hydroxylated (101) face of α-cristobalite (SiO2) bearing 4.9 Q³ silanols per nm², etch step (*O)2TiF2 + HF(g) → (*O)TiF3 + *OH (HF breaking the Ti-O back bond; once the site has reacted with 1 HF; Ti in place of the reacting Si atom; the site also has a dative bond to *OH), cell area 1.63 nm²
functional: r2SCAN+rVV10
remark: not checked against measurements; other bonds change too
reaction energy at the most favourable site found (product relative to separated reactants): -0.59 eV

amorphous 4:1:1 indium-gallium-zinc oxide, O atom (bonded to 3 In; 3.08 Å from the defect) at an O vacancy holding one H (charge -1; as H on metal; the missing O was bonded to 4 In; nearest metals Ga at 1.7 Å, In at 1.7 Å, In at 1.8 Å, In at 3.2 Å and Zn at 3.6 Å)
functional: r2SCAN meta-GGA
remark: not checked against measurements; a learned potential made the glass; it may ionize in a larger cell; metals trap two of the electrons, and in HSE06 such forms are almost never as stable as charge +1; without the cell's charged background, about 0.2 eV higher per unit of positive charge; with the core hole its sign may differ
initial-state O 1s binding energy relative to the average for oxygen in the defect-free film: 0.29 eV
defect-induced initial-state shift in the O 1s binding energy of the same atom: 0.06 eV

Ga/Y co-substituted wurtzite AlN with cation-site fractions of 4.17% Ga and 4.17% Y, cell and ions relaxed to zero stress, one Al44Ga2Y2N48 SQS cell, single ferroelectric domain
functional: DFT-LDA
remark: the same calculation in r2SCAN+rVV10 missed its lab check
d33: 6.9 pm/V
d31: -2.9 pm/V
d15: -3.7 pm/V
effective piezoelectric coefficient d33,f of a clamped film along c: 4.89 pm/V

CH2CHCHCH2O* on Rh(211)
functional: rev-vdW-DF2
remark: this method missed its lab check
ΔEf (vs. CH4(g), H2O(g), H2(g)): 2.77 eV

hydrogenated amorphous silicon carbonitride (a-SiCN:H, 39 at.% H, Si36N22C28H54 cell), reaction Si-C + NH3 → Si-NH2 + H-C of one molecule with one Si-C bond, scission of one 1.96 Å bond chosen for its low-lying transition state, with 1 N and 3 C around the attacked silicon and 1 H and 3 Si around the leaving carbon, whose other bonds lie 102°, 111° and 121° from it
functional: r2SCAN on r2SCAN+rVV10 geometries
remark: barely checked against measurements; the glass is a bond-switching model; probably about 0.2 eV too low, to judge by coupled cluster on molecules
TS energy (relative to the isolated molecule and bare glass): 0.75 eV
ΔE‡ relative to the molecule's lowest minimum beside the bond: 0.89 eV

5-layer stack of WS2 in AbA BcB CbC AcA CbC stacking, stacking written from the bottom layer up, anion sites capitalized
functional: HSE06 on r2SCAN+rVV10 geometries
remark: not checked against measurements
calculated band gap: 1.69 eV

SnF4(001), reaction Sn* + 4 F* + Al(CH3)3(g) → Sn vacancy + SnF3(CH3)(g) + AlF(CH3)2(g) at a top Sn atom (originally bonded to 6 F), 1.65 nm² cell
functional: RPBE//r2SCAN+rVV10
remark: r2SCAN+rVV10 missed its lab check on which materials etch
ΔE_rxn per atom removed (overall reaction): -0.33 eV

gaseous WF5(SH)⁻, doublet, anion of: pentafluoro(sulfanyl)tungsten
functional: ωB97X-D3(BJ)
W partial atomic charge (Hirshfeld): 0.61 e
lowest F Hirshfeld atomic charge: -0.31 e
most positive F net atomic charge by Hirshfeld partitioning: -0.23 e
Hirshfeld charge on the SH ligand: -0.26 e
integrated spin density on the W atom (Hirshfeld partitioning): 0.78
lowest Hirshfeld spin population (Nα − Nβ) on one F atom: 0.00

β-Si3N4, point defect Mg_Si, defect conc. 1E20/cm³, zero charge, 2 unpaired e⁻, directional avg.
functional: HSE06 (partly with r2SCAN force constants) + T-matrix and Boltzmann transport
remark: the same calculation in r2SCAN missed its lab check; leaves out scattering by the defect's spin or reorientation; this method makes the pure crystal's conductivity far too high; the force constants are rough
increase in thermal resistivity at 300 K: 9.0 m K/kW

GaN, point defect Ti_Ga
functional: HSE06 hybrid DFT
remark: a further charge may be stable; this method missed its lab check
maximum stable charge state: 1 e
q_min (lowest stable charge state): 0.00 e

C6H6 adsorbate layer on the Si termination of C49-TiSi2(021) (axis convention a < c < b), supercell area of 1.36 nm²
functional: rev-vdW-DF2
work function of the adsorbate-covered surface at 0.7 per nm²: 4.65 eV
Bader net charge per adsorbed species (mean) at 0.7/nm²: 0.03 e
work function of the adsorbate-covered surface at 1.5 per nm²: 4.54 eV
Bader net charge per adsorbed species (mean) at 1.5/nm²: 0.01 e
work function of the adsorbate-covered surface at 2.2 per nm²: 4.51 eV
Bader net charge per adsorbed species (mean) at 2.2/nm²: -0.01 e

Cl_Mo substitutional defect at the coincidence-site interface of tetragonal-phase MoSi2(110) and Ti-terminated TiN(111), substituting for Mo 0.4 Å from the interface plane, one solute atom per 0.71 nm², matched at 4:9 surface cells, rotated by 0.1°, TiN strained by 0.9% and 0.6%
functional: r2SCAN meta-GGA
remark: not checked against measurements; an idealized interface, with no sites tried inside the TiN; the solute relaxes over 1 Å off that site
energy of the segregated solute minus that of the solute on a substitutional site in bulk MoSi2: -1.96 eV

oxygen vacancy near the interface between nitrided SiO2 and the polar faces of 4H-SiC, defect 0.9 Å deep in amorphous SiO2 from interface no. 1, nitridated SiO2 on the Si face of (0001) 4H-SiC, at a site bound to 2 Si
functional: TASK
remark: one site in one model; shallow levels aren't counted
equilibrium defect charge for any Fermi-level position in the band gap of 4H-SiC: 0.00 e

F at the coincidence interface of W(110) with N-terminated TiN(111), one solute atom per 0.99 nm², matched at 14:13 surface cells, rotated by 0.8°, TiN strained by 0.8% and -2.2%
functional: r2SCAN meta-GGA
remark: not checked against measurements; an idealized interface, with no sites tried inside the TiN
lowest segregation energy, referenced to a substitutional site in bulk W (negative values favour segregation): -3.81 eV

amorphous In2O3, In atom (bonded to 6 O at 2.16 to 2.30 Å), sample 1, generated by quenching, no defect introduced
functional: LAK on r2SCAN geometries
remark: such values missed their lab check, which had only other elements; a learned potential made the glass
¹¹⁵In quadrupolar coupling constant C_Q: -124 MHz

hexagonal Ru in P6_3/mmc, interstitial C at the I1 stacking fault on (0001)
functional: RPBE on r2SCAN geometries
remark: not checked against measurements
segregation energy for the most stable site in the planar fault, with negative values meaning binding: -0.813 eV

thermal ALD of RuAl on Al-terminated RuAl(100) from Ru(acac)2(CO)2, then Al(CH3)3, doses: 10 Pa for 2 s then 100 Pa for 10 s, with 5 s purges, acac: acetylacetonate
functional: a mean-field microkinetic model on rev-vdW-DF2 (worse than guessing on published processes)
remark: this model missed its lab check; the model has no sink for the precursor's carbon, so any that stays limits growth; saturation is unsure, as dense layers rebuild the surface; no growth of RuAl, with solid Al2O3 favoured; that may be false, as this functional puts deposition too far uphill
net Al GPC at 200 °C: 0.00 atoms/nm²
net Ru GPC at 200 °C: 0.00 atoms/nm²

Cl-covered Si(001)-2×1, reaction BH3(g) + Cl* → BH2* + HCl(g) (exchange with a surface group; the two bonds swap partners) at a surface Ge atom next to Si, 2.36 nm² cell
functional: HSE06-D3(BJ)//r2SCAN+rVV10
remark: its k-points omit Γ, so the gap may be too wide
calculated E_gap (thin slab, incl. surface states, before reaction): 2.29 eV
vacuum-aligned highest occupied eigenvalue of the initial slab: -6.72 eV
slab ε_LUMO referenced to the vacuum level (before reaction): -4.43 eV
calculated thin-slab band gap including surface states at the transition state: 2.27 eV
calculated electronic gap of the thin slab model with its surface states following the reaction and release of any volatile product: 2.29 eV
energy of the slab's highest occupied state with respect to vacuum after reaction and desorption of any gaseous byproduct: -6.63 eV

SnO2 (P42/mnm) with Mo on 2.08% of the Sn sites (5.7×10²⁰ cm⁻³), periodic array of neutral dopants, at the undoped r2SCAN lattice, no spin-orbit coupling
functional: LAK on r2SCAN geometries
remark: not checked against measurements
calculated mean energy of the lowest majority-spin Mo d level in the gap (above the valence band edge): 1.25 eV
calculated bottom of the lowest majority-spin Mo d level in the gap (above the valence band edge): 1.25 eV
calculated top of the lowest majority-spin Mo d level in the gap (above the valence band edge): 1.26 eV
filling of the lowest majority-spin Mo d level in the gap: 100 %
share on Mo of the lowest majority-spin Mo d level in the gap: 76 %

gas-phase reaction [Sn(OH)2]2 → 2 Sn(OH)2
functional: a collision-limit estimate on r2SCAN-D4//PBE0-D3(BJ)
remark: not checked against measurements
log10 of the upper limit to the high-pressure-limit rate constant (s⁻¹) at 200 °C: 1.3
log10 of the upper limit to the high-pressure-limit rate constant (s⁻¹) at 300 °C: 4.3
log10 of the upper limit to the high-pressure-limit rate constant (s⁻¹) at 400 °C: 6.4

reaction Ir(EtCp)(chd)* → Ir(chd)* + (EtCp)* on Ir(111) precovered with 1.2 (EtCp) per nm², 1.61 nm² cell, chd: 1,3-cyclohexadiene
functional: RPBE//rev-vdW-DF2
remark: DFT didn't follow the whole path; the saddle is mainly another motion than the bond's breaking; the reactant is unbound in this method, so this means little
forward activation barrier from the adsorbed reactant: 1.49 eV

HfZrO4 in Pc, C on O's site, polar orthorhombic phase, Hf and Zr in alternate (001) planes, charge -1, spin 1/2, on the O site with 2 Hf and 2 Zr at a mean 2.19 Å, about C1 symmetry, nucleus: Hf with 6 O at 2.08 to 2.31 Å and 1 C at 2.23 Å, 2.23 Å from the atom with the most spin
functional: DD-PBE0 on HSE06 geometries
remark: this charge is never the stable one; the isotropic part lacks core polarization
isotropic hyperfine coupling constant of ¹⁷⁷Hf: 76.7 MHz
¹⁷⁷Hf dipolar HFC A_dip (A∥ = A_iso + 2A_dip): 11.5 MHz

breakdown of Ti(HI)NI already adsorbed on N/Ti-terminated TiN(100) into TiNI* and HI*
functional: optB88-vdW//rev-vdW-DF2
remark: this method puts whole depositions too far uphill
reaction energy with each species adsorbed separately: 0.42 eV

gaseous WCl4(NHMe2), name: tetrachloro(dimethylamine)tungsten
functional: ωB97M-V//ωB97X-D3(BJ)
remark: not checked against measurements
EA_ad: 2.14 eV

the gas-phase dissociative electron attachment e⁻ + CClI3 → CI3⁻ + Cl
functional: B2GP-PLYP-D3(BJ)//ωB97X-D3(BJ)
remark: not checked against measurements
thermochemical threshold at 0 K: 0.39 eV

amorphous 2:1:2 indium-gallium-zinc oxide, O atom (neighbours Zn at 1.98 Å (which has 4 O), Zn at 2.00 Å (4 O), In at 2.09 Å (5 O), Zn at 2.16 Å (5 O); 2.48 Å from the defect) at interstitial H (charge -1; as H on metal; nearest metals Zn at 1.5 Å, Zn at 1.9 Å, Zn at 2.3 Å, In at 2.7 Å and Zn at 3.3 Å)
functional: LAK ΔSCF on r2SCAN geometries
remark: not checked against measurements; a learned potential made the glass; usually not the lowest form at this charge; includes a lasting rearrangement of the glass; without the cell's charged background, about 0.2 eV higher per unit of positive charge
O 1s chemical shift in binding energy, referenced to the average of all O sites in the defect-free film: -0.71 eV

HfO2/SiO2 on Si(001), Si atom (bonded to 2 O at 1.63 to 1.64 Å and 2 Si at 2.32 to 2.37 Å; 4.1 Å from the defect's centre; 0.6 Å into the Si from the Si/SiO2 interface at the channel's upper face) at interstitial H (charge -1; 2.2 Å into the amorphous SiO2 from the Si/SiO2 interface at the channel's upper face) in a stack
functional: HSE06 ΔSCF
remark: atoms' shifts narrowly missed their lab check; one small model of the interface; includes a wider rearrangement of the stack; the frozen core made Si's shifts 12% too large in test molecules
Si 2p core-level binding-energy shift ΔEB from the average peak position inside the pristine silicon: 1.67 eV

amorphous 5:1:6 indium-gallium-zinc oxide, O atom (bonded to 1 Ga and 2 Zn; 3.26 Å from the defect) at interstitial H (charge -1; as H on metal; nearest metals Zn at 1.7 Å, Zn at 1.7 Å, Zn at 1.8 Å, In at 2.9 Å and Zn at 3.3 Å)
functional: r2SCAN meta-GGA
remark: such values missed their lab check; a learned potential made the glass; usually not the lowest form at this charge; includes a lasting rearrangement of the glass; the sign means little, as η is near 1
¹⁷O quadrupole coupling C_Q (eQV_zz/h): -2.76 MHz
EFG tensor asymmetry: 0.97

monoclinic ZrO2 in P2_1/c, point defect Li_Zr, total magnetic moment 1 μB for q = -2 and 0 μB for q = -3
functional: HSE06 hybrid DFT
remark: one charge is never the lowest (negative U); such energies were too low in their lab check
vertical emission energy for recombination of a conduction band electron with the defect in charge state -2: 2.45 eV

uncovered (110) face of tungsten, Cl atom (bonded to 3 W of the surface; one of 2 alike) of reacted MoOCl4 (split into Cl2Mo (on W), O (on W) and 2 × Cl (on W)), at a coverage of 0.88/nm²
functional: RPBE ΔSCF on r2SCAN+rVV10 geometries
remark: not checked against measurements; other products may be lower
Cl 2p3/2 core-level shift (CLS) from Cl bound to Mo in gas-phase MoOCl4 after conversion to the vacuum scale by adding the adsorbate-free surface's work function: -1.50 eV

oxygen interstitial (O_i) in amorphous In-Zn oxide with In:Zn = 1:3, at a site where it rests at charge 0 as a peroxide ion, with O bonded to Zn at 2.12 Å, In at 2.16 Å, and O bonded to Zn at 1.99 Å, Zn at 2.04 Å, Zn at 2.13 Å, Fermi level at the conduction band minimum, against ½O2
functional: HISS
remark: a learned potential made the glass; not checked against measurements, and a related check on crystals missed; one site in one model
defect formation energy E^f[X^q] for q = 0: 0.62 eV
defect formation energy E^f[X^q] for q = -2: -1.41 eV

P on Si's site with added H near the interface of SiO2 on Si(001), 3.7 Å into the Si from interface 1
functional: HSE06 hybrid DFT
remark: one site in one model; not checked against measurements
binding energy Eb (> 0 if bound) with respect to the H interstitial 7.1 Å deep in Si, for EF at the Si VBM: -0.19 eV
E_bind w.r.t. interstitial H lying 7.1 Å into the Si (mid-gap Fermi energy in Si, positive for exothermic binding): 0.52 eV
energy gained on trapping H from an interstitial site 7.1 Å deep in the Si with EF at the bottom of the Si conduction band: 0.98 eV